Task: estimate the r²SCAN+rVV10 result for RbMnAuS$_2$ in No. 67.
Answer: modulus of the manganese nuclear quadrupole coupling e²Qq/h 30.2 MHz, highest-frequency Mn NQR line 9.05 MHz, main component V$_{zz}$ of the EFG tensor at S 6.68 ×10²¹ V/m², η$_Q$(S) 0.29, modulus of the sulfur nuclear quadrupole coupling e²Qq/h 11.2 MHz and highest-frequency S NQR line 5.68 MHz

Q: What does DFT (r2SCAN) give for HfCo$_2$Au in No. 123?
A: The modulus of the cobalt nuclear quadrupole coupling e²Qq/h is 10.5 MHz and the highest-frequency Co NQR line is 2.25 MHz.